HSE06 predicts that the (10-10) surface of Mg3Y2Au4 (space group P-3m1) (16.4 Å film) (remark: doubtful: the cells may differ in a second way, such as a distortion that only some of them made, so their differences needn't come from the stated change) has a work function of 3.4 eV.
WC gives Pd₅Au(100) surface (space group Cmmm, orthorhombic) (7.8 Å film) a work function of 5.2 eV.
PBEsol gives a nanosheet of CoI₃ (space group R3̄, rhombohedral) (3 layers) a hole mass (harmonic mean over directions) of 4.241 m_e.
HSE06 gives RuCuAl₂(110) surface (space group Fm3̄m, cubic) (10.5 Å film) a computed band gap of 0.0 eV.
PBEsol gives Ga₃InAs₃Sb (space group Cm, monoclinic) (remark: doubtful) an extinction coefficient at 589 nm of 1.751.
r2SCAN gives Hf2As (space group P4/nmm) a refractive index at 589 nm of 3.142, a refractive index at 193 nm of 1.898 and an extinction coefficient at 193 nm of 2.374.
PET-OMat-S (machine-learned potential) gives YPtSn (space group P-62m) a formation energy of -1.1 eV/atom.
HSE06 gives a neutral hafnium antisite on the titanium site in Hf₃Ti₃Ge₂Si (space group P31m, trigonal) (27-atom cell, from the pure elements) (remark: doubtful: it includes the strain energy of another functional's geometry) a formation energy of 0.4 eV.
r2SCAN predicts that Ba₆Cu₃Al₂Ga₁₉ (space group C2, monoclinic) (middle pair) has a density of states within about 0.4 eV of the Fermi level of 0.330 states/eV per atom and an interaction energy of the pair (negative for attraction) of 0.004 eV.
HSE06 gives the (010) surface of IrPTe (space group Pmn21) (19.6 Å film) a computed band gap of 0.0 eV.
r2SCAN gives the (100) surface of Ti2RhSi2 (space group C2/m) (8.6 Å film) a density of states within about 0.2 eV of the Fermi level of 0.639 states/eV per atom.
r2SCAN gives NpPd₂Ge₂(100) surface (space group I4/mmm, tetragonal) (6.2 Å film) a computed band gap of 0.0 eV.